Calculated properties

- Cu2O(100) model of the Cu native oxide, with 5.6 bridging OH sites per nm², reaction O-H* + Ru(EtCp)(NC4H4) → O-Ru(NC4H4)* + EtCpH (Ru(EtCp)(NC4H4) = (ethylcyclopentadienyl)(pyrrolyl)ruthenium), 1.43 nm² cell: r2SCAN+rVV10 (remark: this method missed its lab check on barriers; a lower path may exist) activation energy from the adsorbed state 2.08 eV, energy of the transition state with respect to the separated reactants 0.91 eV
- rock-salt ZrN (Fm-3m), averaged over orientations, single crystal with fully diffuse surfaces: r2SCAN + a Boltzmann size-effect model (remark: not checked against measurements; its bulk resistivity comes from a calculation that missed its lab check; the phonons aren't converged) resistivity of a 5 nm wide square wire at 295 K 27.1 μΩ cm, resistivity of a 10 nm wide square wire at 295 K 20.3 μΩ cm, resistivity of a 20 nm wide square wire at 295 K 17.1 μΩ cm, resistivity of a 50 nm wide square wire at 295 K 15.3 μΩ cm
- N vacancy near the interface of Si3N4 on polar Al0.25Ga0.75N surfaces, 5.3 Å into the amorphous Si3N4 from interface 2, the N face, (000-1), of Al0.25Ga0.75N against Si3N4, at a site bonded to 3 Si: HSE06 (remark: one site in one model) net spin moment of the cell at charge 0 1 Bohr magnetons, closest Si–Si distance across the vacancy at charge 0 2.33 angstrom, Hirshfeld spin population of the most spin-polarized atom, Si, charge state 0 0.40 Bohr magnetons
- Re(0001) with 3.8 Cl/nm² on the terrace, etch step *ReCl3 + *Cl → ReCl4(g) (the Re is an adatom, and takes Cl from the terrace), 1.05 nm² cell: rev-vdW-DF2//r2SCAN+rVV10 (remark: not checked against measurements; the path was followed in a higher electronic state) ΔE to the adsorbed final state, prior to desorption 0.43 eV
- gas-phase dissociative electron attachment e⁻ + HfMe2 → HfMe⁻ + CH3: B2GP-PLYP-D3(BJ)//ωB97X-D3(BJ) (remark: not checked against measurements; the spin-orbit correction may lower a closed shell slightly too much) thermochemical reaction threshold ΔE(0 K) 2.99 eV
- monoclinic HfO2 (P21/c), Sn on Hf's site next to a vacancy of O, in its lowest form at each charge: r2SCAN (remark: the supercell may bias an open shell's anisotropy; not checked against measurements) lowest principal value of the elastic dipole tensor for q = -1, E_F = E_VBM (positive = expansive) 4.4 eV, second-largest principal value of the elastic dipole tensor P_ij at q = -1 with the Fermi level at the valence band edge (positive sign for expansion) 6.1 eV, maximum eigenvalue of the elastic dipole tensor P_ij for q = -1 and E_F = E_VBM (positive = expansive) 10.6 eV
- α-cristobalite SiO2(101) with 4.9 single silanols per nm², reaction O-H* + GeCl4 → O-GeCl3* + HCl (first ligand exchange), 1.63 nm² cell: HSE06-D3(BJ)//r2SCAN+rVV10 calculated energy gap of the unreacted thin slab including surface states 7.75 eV, E_HOMO − E_vac of the slab before the reaction step -9.19 eV, lowest unoccupied energy level of the starting slab with respect to vacuum -1.44 eV, calculated HOMO–LUMO gap of the thin slab at the TS (including surface states) 5.00 eV, calculated band gap of the thin slab after the reaction step (surface states included, any gas-phase product removed) 6.36 eV, slab HOMO energy vs. vacuum after reaction (any gas-phase product removed) -8.98 eV
- amorphous Si2N2O with 1.7 NH2, 3.4 OH and 3.4 NH per nm², band of the N-H stretch of hydrogen-bonded NH bonded to two Si (mixed with the O-H stretch of hydrogen-bonded OH bonded to Si; the higher in wavenumber of 2 such; one mode per cell), 1.2 nm² cell: r2SCAN+rVV10 (remark: such values missed their lab check in r2SCAN+rVV10; one small patch, and a learned potential made the glass; rough for a hydrogen-bonded group) anharmonic frequency (Morse estimate) 3403 cm-1
- amorphous InGaZnO4 (cooled at 270 K/ps), Zn atom (bonded to 5 O; 3.54 Å from the defect) at an O vacancy (charge 0; the missing O was bonded to 2 In, 1 Ga and 1 Zn; nearest metals Ga at 1.5 Å, Zn at 2.2 Å, In at 2.3 Å, In at 2.8 Å and Ga at 3.3 Å): r2SCAN (remark: not checked against measurements; a learned potential made the glass; with the core hole its sign may differ) initial-state Zn 1s core-level shift (CLS) from the mean Zn binding energy in the defect-free film 0.05 eV, initial-state chemical shift of the Zn 1s XPS binding energy from the same atom's defect-free value 0.14 eV
- SnF4 surface with (001) orientation, reaction Sn(SCH3)3* + F* → Sn vacancy + SnF(SCH3)3(g) at a top Sn atom (originally bonded to 6 F), 1.65 nm² cell: rev-vdW-DF2//r2SCAN+rVV10 (remark: not checked against measurements; a state may be metastable) desorption energy of the etching product 3.03 eV
- a-In-Zn-O (cation ratio In:Zn = 1:1), Zn atom (bonded to 4 O; 3.89 Å from the defect) at an O vacancy holding two H (charge 0; as two H on metals; the missing O was bonded to 2 In and 1 Zn; nearest metals Zn at 1.9 Å, In at 2.0 Å, In at 2.1 Å, In at 3.1 Å and In at 3.4 Å): r2SCAN (remark: such values missed their lab check; a learned potential made the glass; includes a lasting rearrangement of the glass) ⁶⁷Zn NQCC (C_Q) 23.0 MHz, electric-field-gradient (EFG) asymmetry η 0.37
- CHCC* → CH* + C2* on Mo(321): harmonic transition-state theory on optB88-vdW//rev-vdW-DF2 (remark: the same calculation in rev-vdW-DF2 missed its lab check on barriers) 200 °C forward rate constant, log10(k/s⁻¹) 4.0, 300 °C forward rate constant, log10(k/s⁻¹) 5.5, 400 °C forward rate constant, log10(k/s⁻¹) 6.6, log10(k_rev/s⁻¹) at 300 °C, per site at unit coverages 3.1
- Ga2O3 (amorphous), O atom (neighbours Ga at 1.83 Å (which has 4 O), Ga at 1.87 Å (4 O), Ga at 1.92 Å (5 O)), defect-free, quenched sample 2, 1 eV broadening, energy scale calibrated to ZnO's measured peak: r2SCAN with a full core hole (remark: such values missed their lab check; a learned potential made the glass) X-ray absorption onset E_onset at the O K edge (0.25 Mb criterion) 533.02 eV, O K-edge absorption centroid position in the 528–548 eV window 539.24 eV, O K-edge XANES peak energy (peak 1 of 4) 534.9 eV, E_peak (O K-edge XAS, 2nd of 4 peaks) 536.8 eV, energy position of peak 3 of 4 in the O K-edge absorption spectrum 539.2 eV, O K-edge XANES peak energy (peak 4 of 4) 541.4 eV
- α-phase Al2O3(0001) surface after hydroxylation, with an areal density of bridging OH of 15.3 nm⁻², reaction O-H* + InMe3 → O-InMe2* + CH4 (first ligand exchange), 1.37 nm² cell: transition-state theory on rev-vdW-DF2//r2SCAN+rVV10 (remark: r2SCAN+rVV10 missed its lab check on barriers) base-10 logarithm of the per-site rate (s⁻¹, per free site) of barrier crossing from the gas at 1 Torr and 100 °C 0.1, base-10 logarithm of the per-site rate (s⁻¹, per free site) of barrier crossing from the gas at 1 Torr and 200 °C -0.2, base-10 logarithm of the per-site rate (s⁻¹, per free site) of barrier crossing from the gas at 1 Torr and 300 °C -0.3, base-10 logarithm of the per-site rate (s⁻¹, per free site) of barrier crossing from the gas at 1 Torr and 400 °C -0.3, log k (base 10, s⁻¹) referenced to the adsorbed state, T = 100 °C 0.8, log k (base 10, s⁻¹) referenced to the adsorbed state, T = 200 °C 3.3
- the gas-phase ion-pair formation e⁻ + HfCl(OH) → Hf(OH)⁺ + Cl⁻ + e⁻: ωB97M-V//ωB97X-D3(BJ) (remark: not checked against measurements; the spin-orbit correction may lower a closed shell slightly too much; spin-contaminated) thermochemical reaction threshold ΔE(0 K) 8.04 eV
- Al2Ca (Fd-3m), 0.2 at.% excess Al: PBEsol + dilute-defect thermodynamics (remark: the same calculation in r2SCAN missed its lab check on diffusion in compounds; a lower path may exist) Q_eff (300 °C, Ca interstitial, formation + migration) 5.59 eV